Computed values

[r²SCAN+rVV10 with HSE06 band edges] SbAs3Se6 (P2_1/m), substitutional Sn on the As site, atomic position 2e: 0.91, 0.25, 0.15: E(1−/0) - E_VBM = 0.12 eV, E_CBM - E(1−/0) = 0.82 eV
[r²SCAN+rVV10 with HSE06 band edges] Li3TlTiS4 (P-43m), substitutional Eu on the Li site: E(1+/2+) - E_VBM = 0.46 eV, E_CBM - E(1+/2+) = 3.15 eV, E(0/1+) - E_VBM = 2.61 eV, E_CBM - E(0/1+) = 1.00 eV, E(1−/0) - E_VBM = 3.21 eV, E_CBM - E(1−/0) = 0.39 eV
[DD-RSH-CAM] ordered Hf0.875Ti0.125O2 (P1), substitutional Al on the Ti site: E(1−/0) - E_VBM = 1.87 eV, E_CBM - E(1−/0) = 4.06 eV
[PBE0] corundum (Al2O3), substitutional Ca on the Al site paired with substitutional Ca on the Al site: E(1−/0) - E_VBM = 1.88 eV, E(2−/1−) - E_VBM = 2.22 eV
[DD-RSH-CAM] beta-Tl2TeO3, substitutional Sb on the Te site: E(1−/1+) - E_VBM = 1.64 eV, E_CBM - E(1−/1+) = 1.91 eV
[DFT-HSE06] Cu2MoS4 (P-42m), Tm on Cu's site (remark: further charges may be stable; 4f levels left out): E(1+/2+) - E_VBM = 0.52 eV, E_CBM - E(1+/2+) = 1.31 eV, E(0/1+) - E_VBM = 1.41 eV, E_CBM - E(0/1+) = 0.41 eV
[r²SCAN+rVV10 with HSE06 band edges] MgZn2Te3 (Cc), substitutional N on the Te site, 4a position with (x, y, z) = (0.37, 0.41, 0.11): E(1−/0) - E_VBM = 0.08 eV, E_CBM - E(1−/0) = 2.51 eV
[DFT-r2SCAN] h-BN (P6_3/mmc), H at an interstitial site paired with substitutional Be on the B site: E(2−/0) - E_VBM = 3.63 eV